r2SCAN+rVV10 run on Ta5As4 (I4/m) (remark: doubtful: it includes the strain energy of another functional's geometry) finished: E_f = -0.6 eV atom⁻¹
AM05 run on palladosilicide (Pd2Si) finished: E_f = -0.8 eV atom⁻¹ [lab value: formation enthalpy = -240 kJ/mol (298 K)]